cubic Pd (Fm$\bar{3}$m), Pt$_\text{Pd}$ center, 1 out of 27 by revPBE (remark: doubtful) → density of electronic states g(E) within roughly 0.4 eV on either side of the Fermi level 1.562 states/eV per atom
(001) rock-salt GeC surface (Fm$\bar{3}$m), 6.5 Å thick film by GGA-PBEsol (remark: doubtful) → density of electronic states g(E) within roughly 0.2 eV on either side of the Fermi level 0.448 states/eV per atom
tetragonal ordered Hf$_{0.5}$Zr$_{0.5}$N (P4/mmm), vanadium at the Hf position, 1 out of 8 by GGA-PBE → density of electronic states g(E) within roughly 0.4 eV on either side of the Fermi level 0.328 states/eV per atom, degree of spin polarisation around E$_{F}$ 2.36 %
BiAuO3 (Ama2) by GGA-PBEsol → atomic volume 14.7 A^3/atom